Calculated properties

1. TlSe-type InTlS2: r²SCAN+rVV10 mean Bader charge (Tl) 0.62 e, mean Bader charge (In) 1.32 e, mean Bader charge (S) -0.97 e
2. MnPbTlCl5 [C2/c]: r²SCAN+U+rVV10 mean Bader charge (Tl) 0.79 e, mean Bader charge (Pb) 1.35 e, mean Bader charge (Mn) 1.42 e, mean Bader charge (Cl) -0.71 e
3. RuCo3Ta2 [P63/mmc]: DFT-r2SCAN mean Bader charge (Ta) 1.07 e, mean Bader charge (Co) -0.37 e, mean Bader charge (Ru) -1.03 e
4. CuPd3Ba2Ge4 [P-4m2]: DFT-r2SCAN mean Bader charge (Ba) 1.26 e, mean Bader charge (Pd) -0.66 e, mean Bader charge (Cu) -0.11 e, mean Bader charge (Ge) -0.11 e
5. Sn4Mg3Ca2 [Cmce]: DFT-r2SCAN mean Bader charge (Ca) 1.38 e, mean Bader charge (Mg) 1.44 e, mean Bader charge (Sn) -1.77 e
6. Cd3V4(PO4)6 [P-1]: r²SCAN+U mean Bader charge (Cd) 1.45 e, mean Bader charge (V) 2.04 e, mean Bader charge (P) 3.88 e, mean Bader charge (O) -1.49 e
7. HfBaSe3 [C2221]: r²SCAN+rVV10 mean Bader charge (Ba) 1.55 e, mean Bader charge (Hf) 2.02 e, mean Bader charge (Se) -1.19 e
8. Hf2CN4 [P-3m1]: DFT-r2SCAN mean Bader charge (Hf) 2.48 e, mean Bader charge (C) 1.78 e, mean Bader charge (N) -1.68 e
9. IrCr4W [F-43m]: DFT-r2SCAN mean Bader charge (W) 0.24 e, mean Bader charge (Cr) 0.27 e, mean Bader charge (Ir) -1.32 e
10. CoFe10VY [Imm2]: DFT-r2SCAN mean Bader charge (Y) 1.66 e, mean Bader charge (V) 0.85 e, mean Bader charge (Fe) -0.20 e, mean Bader charge (Co) -0.50 e
11. ZnCu12Ge3 [P4/mmm]: DFT-r2SCAN mean Bader charge (Cu) 0.01 e, mean Bader charge (Zn) 0.24 e, mean Bader charge (Ge) -0.11 e
12. Zr4AsP2 [Cmcm]: DFT-r2SCAN mean Bader charge (Zr) 1.43 e, mean Bader charge (As) -1.78 e, mean Bader charge (P) -1.97 e
13. La2MgAs2 [P4/mbm]: r²SCAN+rVV10 mean Bader charge (La) 1.45 e, mean Bader charge (Mg) 0.82 e, mean Bader charge (As) -1.86 e
14. La2U2S9 [Pmma]: DFT-r2SCAN mean Bader charge (La) 1.94 e, mean Bader charge (U) 2.15 e, mean Bader charge (S) -0.91 e
15. SnPtSr [P-62m]: DFT-r2SCAN mean Bader charge (Sr) 1.36 e, mean Bader charge (Pt) -1.43 e, mean Bader charge (Sn) 0.07 e
16. BaB2S4 [R-3c]: r²SCAN+rVV10 mean Bader charge (Ba) 1.56 e, mean Bader charge (B) 1.78 e, mean Bader charge (S) -1.28 e
17. Zr2Ti4C3S3 [C2/c]: DFT-r2SCAN mean Bader charge (Zr) 1.85 e, mean Bader charge (Ti) 1.65 e, mean Bader charge (C) -2.09 e, mean Bader charge (S) -1.33 e
18. Ru2NpGd [P4/mmm]: DFT-r2SCAN mean Bader charge (Gd) 1.32 e, mean Bader charge (Np) 1.00 e, mean Bader charge (Ru) -1.16 e
19. CaOsF6 [R-3]: DFT-r2SCAN mean Bader charge (Ca) 1.72 e, mean Bader charge (Os) 2.39 e, mean Bader charge (F) -0.68 e
20. Al3PtCa3 [C2/m]: DFT-r2SCAN mean Bader charge (Ca) 1.34 e, mean Bader charge (Pt) -3.27 e, mean Bader charge (Al) -0.25 e
21. CuNi12Ge3 [P4/mmm]: DFT-r2SCAN mean Bader charge (Ni) -0.06 e, mean Bader charge (Cu) 0.04 e, mean Bader charge (Ge) 0.22 e
22. melilite-type Be2Y2GeO7: DFT-r2SCAN mean Bader charge (Y) 2.29 e, mean Bader charge (Be) 1.75 e, mean Bader charge (Ge) 2.49 e, mean Bader charge (O) -1.51 e
23. Cu4Pd4Fe [I4/mmm]: DFT-r2SCAN mean Bader charge (Fe) 0.73 e, mean Bader charge (Pd) -0.31 e, mean Bader charge (Cu) 0.13 e
24. RhMn2S6 [C2/m]: r²SCAN+rVV10 mean Bader charge (Mn) 1.32 e, mean Bader charge (Rh) 0.63 e, mean Bader charge (S) -0.54 e
25. KFe2(PO4)2 [P21/c]: r²SCAN+U mean Bader charge (K) 0.89 e, mean Bader charge (Fe) 1.78 e, mean Bader charge (P) 3.88 e, mean Bader charge (O) -1.52 e
26. Ga2CuPdLa [I-4m2]: DFT-r2SCAN mean Bader charge (La) 1.58 e, mean Bader charge (Pd) -0.89 e, mean Bader charge (Cu) -0.38 e, mean Bader charge (Ga) -0.15 e
27. Al2AuTi5 [I4/mmm]: DFT-r2SCAN mean Bader charge (Ti) 0.82 e, mean Bader charge (Au) -2.37 e, mean Bader charge (Al) -0.86 e
28. C16H16NOP [P21]: r²SCAN+rVV10 mean Bader charge (C) 0.02 e, mean Bader charge (H) 0.05 e, mean Bader charge (P) 1.19 e, mean Bader charge (O) -1.16 e, mean Bader charge (N) -1.30 e
29. GeIrTe [P21/c]: DFT-r2SCAN mean Bader charge (Ge) 0.51 e, mean Bader charge (Ir) -0.59 e, mean Bader charge (Te) 0.08 e
30. AgRh5Y6 [Immm]: DFT-r2SCAN mean Bader charge (Y) 1.61 e, mean Bader charge (Rh) -1.70 e, mean Bader charge (Ag) -1.15 e
31. C2H8N5O3P [P21/c]: r²SCAN+rVV10 mean Bader charge (C) 1.72 e, mean Bader charge (H) 0.40 e, mean Bader charge (P) 3.66 e, mean Bader charge (O) -1.52 e, mean Bader charge (N) -1.15 e
32. ZnTiSc2C [P4/mmm]: DFT-r2SCAN mean Bader charge (Sc) 1.54 e, mean Bader charge (Ti) 1.21 e, mean Bader charge (Zn) -1.94 e, mean Bader charge (C) -2.35 e